Simulation summary

We ran SevenNet-0 (machine-learned potential) on MnFe5Co6 in No. 65 (remark: doubtful: it relaxed to a cell whose proportions differ from the given one's by over 8%) and found that its lowest optical phonon at the zone centre (negative if imaginary) is 51.99 cm⁻¹.